DFT results

Task: estimate the PBEsol on HSE06 geometries result for the (Y_Hf + Ta_Hf) complex in m-HfO2 (charge -1, spin 1/2, about C1 symmetry, nucleus: Hf with 7 O at 2.06 to 2.25 Å, 3.43 Å from the atom with the most spin).
Answer: ∫(ρ↑ − ρ↓) dV over the atom's Voronoi cell 0.020 electrons

Task: estimate the HSE06 result for a defect pair of fluorine at an interstitial site and a vanadium-on-silicon substitution in 4H-CSi (4H polytype, charge -2, spin 1, on the hexagonal site of Si, about Cs symmetry, nucleus: Si with 4 C at 1.82 to 1.90 Å, 3.11 Å from the atom with the most spin, mean of 2 alike).
Answer: ∫(ρ↑ − ρ↓) dV over the atom's Voronoi cell 0.005 electrons, spin-up minus spin-down s occupation in the atom's PAW sphere 0.003 electrons, p-projected spin magnetization within the atom's PAW sphere 0.003 electrons and integrated d spin density inside the atomic PAW sphere -0.001 electrons

Q: What does PBEsol on HSE06 geometries give for the (Ta_Hf + N_O) complex in HfO4Zr in Pc, no. 7 (polar orthorhombic phase, Hf and Zr in alternate (001) planes, charge -1, spin 1/2, on the O site with 2 Hf and 2 Zr at a mean 2.19 Å, about C1 symmetry, nucleus: Zr with 6 O at 2.07 to 2.28 Å and 1 N at 2.09 Å, 3.42 Å from the atom with the most spin)?
A: The ∫(ρ↑ − ρ↓) dV over the atom's Voronoi cell is 0.012 electrons.

Task: estimate the PBEsol on HSE06 geometries result for the (Se_Si + Au_Si) complex in c-Si (charge +2, spin 1/2, about Cs symmetry, nucleus: Si with 4 Si at 2.34 to 2.37 Å, 6.08 Å from the atom with the most spin, mean of 2 alike).
Answer: ∫(ρ↑ − ρ↓) dV over the atom's Voronoi cell 0.033 electrons

Task: estimate the HSE06 result for the (Ta_Zr + N_O) complex in monoclinic O2Zr in P21/c, no. 14 (charge -1, spin 1/2, on the O site with 4 Zr at a mean 2.21 Å, about C1 symmetry, nucleus: Zr with 6 O at 2.08 to 2.29 Å and 1 N at 2.12 Å, 3.93 Å from the atom with the most spin).
Answer: ∫(ρ↑ − ρ↓) dV over the atom's Voronoi cell 0.025 electrons, spin-up minus spin-down s occupation in the atom's PAW sphere 0.003 electrons and integrated d spin density inside the atomic PAW sphere 0.020 electrons

Q: What does PBEsol on HSE06 geometries give for the (Fe_Ga + As_N) complex in wurtzite GaN (charge +1, spin 2, about C3v symmetry, nucleus: Ga with 4 N at 1.92 to 1.98 Å, 2.85 Å from the atom with the most spin, mean of 3 alike) (remark: may be spin-contaminated)?
A: The ∫(ρ↑ − ρ↓) dV over the atom's Voronoi cell is 0.007 electrons.

Task: estimate the DD-PBE0 on HSE06 geometries result for the point defect Tc_Si in β-N4Si3 in P63/m, no. 176 (charge +2, spin 1/2, about Cs symmetry, nucleus: Si with 4 N at 1.70 to 1.81 Å, 3.09 Å from the atom with the most spin, mean of 2 alike).
Answer: ∫(ρ↑ − ρ↓) dV over the atom's Voronoi cell 0.008 electrons

Task: estimate the HSE06 result for the point defect Co_Ge in Ge-I (at the measured lattice, charge -2, spin 3/2, about Td symmetry, nucleus: Ge with 4 Ge at 2.44 to 2.45 Å, 6.18 Å from the atom with the most spin, mean of 12 alike).
Answer: ∫(ρ↑ − ρ↓) dV over the atom's Voronoi cell 0.011 electrons, spin-up minus spin-down s occupation in the atom's PAW sphere 0.003 electrons and p-projected spin magnetization within the atom's PAW sphere 0.005 electrons